a mean-field microkinetic model on optB88-vdW//rev-vdW-DF2 (worse than guessing on published processes) run on thermal ALD of Mo on Mo(110) from MoCl4, then N2H4, doses: 10 Pa for 2 s then 100 Pa for 10 s, with 5 s purges (remark: this model missed its lab check; saturation is unsure, as dense layers rebuild the surface; no growth of Mo, with solid MoN favoured; that may be false, as this functional puts deposition too far uphill; not yet steady) finished: net Mo atom uptake per ALD cycle at 100 °C = 0.00 atoms/nm²